Computed values

| crystal | method | result |
|---|---|---|
| ZrRu (B2) for Ru richness = 0.3 | VASP (PBEsol) | average E_surf 2.01 J/m^2; share of {100} facets 24.2 %; scatter in the work function φ 427 meV; surface stress (mean) 2.44 N/m |
| ZrC (B1) at C richness 0.26 | PBE | average E_surf 1.71 J/m^2; surface stress (mean) 2.06 N/m |